Computed values

| Formula | Symmetry | System | Theory | Vacuum work function [eV] |
|---|---|---|---|---|
| Sr2MgZn4Sn3 | P-4m2 | (0 0 1)-oriented surface, outermost layer a half layer of Sr, subsurface Sn | r2SCAN meta-GGA | 3.10 |
| Sc4Sb3Se | Cmmm | (0 1 0)-oriented surface, outermost layer Sc2Sb2, subsurface Sc2SbSe | r2SCAN meta-GGA | 4.00 |
| BiSc6S4 | Cmcm | (0 0 1)-oriented surface, outermost layer a half layer of Sc, subsurface S, Sc, S and Sc | r2SCAN meta-GGA | 2.26 |
| PrRu4Sb12 | Im-3 | (110) surface, ending in 2 Sb over Ru2Sb2 | r2SCAN meta-GGA | 4.77 |
| CaPdSn | Pnma | (001) surface, ending in Ca over Pd | r2SCAN meta-GGA | 3.03 |
| HoPt2 | Fd-3m | (110) surface, ending in Pt over HoPt | r2SCAN meta-GGA | 4.37 |
| Ba3In2Al3 | P63/mmc | (10-10)-oriented surface, outermost layer a half layer of Ba, subsurface 2 Al | r2SCAN meta-GGA | 2.61 |
| LaPt2Si2 | P4/nmm | (001) surface, ending in half a plane of La over Pt | r2SCAN meta-GGA | 1.87 |
| V3As2 | P4/m | (110) surface, ending in 2 As over 2 V | r2SCAN meta-GGA | 4.40 |
| ScZrNi4Al2 | P-6m2 | (10-11)-oriented surface, outermost layer a half layer of Al, subsurface Zr | r2SCAN meta-GGA | 3.62 |
| GdNiP | P63/mmc | (0001)-oriented surface, outermost layer a half layer of Gd, subsurface NiP, pattern: 1 of 2 that end so | r2SCAN meta-GGA | 2.89 |
| Heusler Co2ZrSn | Fm-3m | (110) surface, ending in Co2ZrSn over Co2ZrSn | r2SCAN meta-GGA | 4.12 |
| Pt8In2As | P4/mmm | (001) surface, ending in half a plane of As over 2 Pt | r2SCAN meta-GGA | 5.30 |
| Ta4AlGeC2 | P-6m2 | (10-10) surface, ending in Ge (out of Ta2Ge) over 2 Ta (out of Ta2Al) and 2 C | r2SCAN meta-GGA | 3.83 |
| Ho3FeB7 | Cmcm | (0 1 0)-oriented surface, outermost layer 2 B, subsurface Ho | r2SCAN meta-GGA | 3.17 |
| CuCo2S4 | Fd-3m | (111) surface, ending in half a plane of Co over Cu | r2SCAN meta-GGA | 4.95 |
| Sb3Se4 | C2/m | (2 0 -1)-oriented surface, outermost layer Sb, subsurface Se | r2SCAN+rVV10 | 4.49 |
| Cu8O7 | Cm | (1 0 0)-oriented surface, outermost layer O, subsurface O and 4 Cu | r2SCAN meta-GGA | 5.96 |
| BaV8O16 | P-1 | (0 1 1)-oriented surface, outermost layer Ba, subsurface 2 O | r2SCAN meta-GGA | 2.94 |
| Heusler Cu2MnSn | - | (1 0 0)-oriented surface, outermost layer a half layer of Cu, subsurface MnSn | r2SCAN meta-GGA | 4.31 |
| Mn2Al3 | P4132 | (1 0 0)-oriented surface, outermost layer a half layer of Al, subsurface Al | r2SCAN meta-GGA | 4.31 |
| CaLa5Te6 | C2/m | (001) surface, ending in 3 Te over 3 La | r2SCAN+rVV10 | 5.06 |
| Hf4C3O | Cmmm | (110) surface, ending in half a plane of CO over 2 Hf | r2SCAN meta-GGA | 4.86 |
| Nb2Be17 | R-3m | (01-12)-oriented surface, outermost layer 3 Be, subsurface 3 Be and NbBe3 | r2SCAN meta-GGA | 4.42 |